When Co segregated to the Σ11 (113)[1-10] symmetric tilt GB in face-centred cubic Ir (substituted for Ir, areal solute concentration 2.72 atoms/nm²) is calculated with DFT-r2SCAN, the minimum Co-Ir distance is 2.52 angstrom, the Bader-analysis charge state of the cobalt solute (negative = electrons gained) is 0.59 e, the extra boundary-normal displacement of the grains compared with the clean boundary (positive = expansion) is -0.05 angstrom and the magnetic moment of the Co solute is 1.94 μ_B.